Calculated properties

SrTaAsO6 (space group P312) by r2SCAN meta-GGA -> rms atomic displacement of strontium per Cartesian direction at 298 K 0.091 Å, rms atomic displacement of tantalum per Cartesian direction at 298 K 0.077 Å, rms atomic displacement of arsenic per Cartesian direction at 298 K 0.068 Å, rms atomic displacement of oxygen per Cartesian direction at 298 K 0.087 Å
magnesium sulphide (MgS) (space group P63mc) by r2SCAN meta-GGA -> rms atomic displacement of magnesium per Cartesian direction at 298 K 0.111 Å, rms atomic displacement of sulfur per Cartesian direction at 298 K 0.105 Å
GaInBa2S5 (space group Cmc21) by r2SCAN+rVV10 -> rms atomic displacement of barium per Cartesian direction at 298 K 0.107 Å, rms atomic displacement of indium per Cartesian direction at 298 K 0.112 Å, rms atomic displacement of gallium per Cartesian direction at 298 K 0.107 Å, rms atomic displacement of sulfur per Cartesian direction at 298 K 0.112 Å
SnAuAgBaSe4 (space group C2) by r2SCAN+rVV10 -> rms atomic displacement of silver per Cartesian direction at 298 K 0.179 Å, rms atomic displacement of barium per Cartesian direction at 298 K 0.138 Å, rms atomic displacement of gold per Cartesian direction at 298 K 0.150 Å, rms atomic displacement of tin per Cartesian direction at 298 K 0.118 Å, rms atomic displacement of selenium per Cartesian direction at 298 K 0.131 Å
ordered GeTe0.75Se0.25 (space group R3m) by r2SCAN+rVV10 -> rms atomic displacement of germanium per Cartesian direction at 298 K 0.118 Å, rms atomic displacement of tellurium per Cartesian direction at 298 K 0.102 Å, rms atomic displacement of selenium per Cartesian direction at 298 K 0.120 Å
tellurium tetrafluoride (TeF4) (space group P212121) by r2SCAN+rVV10 -> rms atomic displacement of tellurium per Cartesian direction at 298 K 0.115 Å, rms atomic displacement of fluorine per Cartesian direction at 298 K 0.158 Å
CuGe2P3 (space group Imm2) by r2SCAN meta-GGA -> rms atomic displacement of copper per Cartesian direction at 298 K 0.091 Å, rms atomic displacement of germanium per Cartesian direction at 298 K 0.079 Å, rms atomic displacement of phosphorus per Cartesian direction at 298 K 0.080 Å
AlCdCl4 (space group P-1) by r2SCAN+rVV10 -> rms atomic displacement of cadmium per Cartesian direction at 298 K 0.201 Å, rms atomic displacement of aluminum per Cartesian direction at 298 K 0.161 Å, rms atomic displacement of chlorine per Cartesian direction at 298 K 0.182 Å
Hg2CuBS4 (space group I-4) by r2SCAN meta-GGA -> rms atomic displacement of copper per Cartesian direction at 298 K 0.125 Å, rms atomic displacement of mercury per Cartesian direction at 298 K 0.148 Å, rms atomic displacement of boron per Cartesian direction at 298 K 0.090 Å, rms atomic displacement of sulfur per Cartesian direction at 298 K 0.098 Å
SnMn2ZnO6 (space group R3) by r2SCAN+U -> rms atomic displacement of zinc per Cartesian direction at 298 K 0.082 Å, rms atomic displacement of manganese per Cartesian direction at 298 K 0.066 Å, rms atomic displacement of tin per Cartesian direction at 298 K 0.062 Å, rms atomic displacement of oxygen per Cartesian direction at 298 K 0.076 Å